Computed values

crystal; symmetry; theory; yttrium 4d occupation number per atom; centre of gravity of the occupied Y 4d states with respect to the Fermi energy [eV]; palladium 4d occupation number per atom; centre of gravity of the occupied Pd 4d states with respect to the Fermi energy [eV]
YPd₃; P6₃/mmc, #194; DFT (r2SCAN); 1.9; -2.72; 9.4; -2.63